Computed values

We ran r2SCAN on CdZn2Se3 (P3m1) (ordered, space group P3m1, 17% unlike pairs) and found that its atomic volume is 24.7 A^3/atom.